[r2SCAN+rVV10] KCdBr₂Cl (space group P2₁/m): electron effective mass for density of states calculations = 0.40 m_0, conduction band effective density of states N_c at 300 K = 6.4e+18 cm⁻³, gap to the next-higher conduction band = 0.74 eV, effective mass (holes) = 5.1 m_0, m_h* (DOS) = 7.0 m_0, N_V (300 K) = 4.6e+20 cm⁻³
[r²SCAN] Hf₄GaC₂ (space group Cmcm): formation energy from the elements = -0.83 eV per atom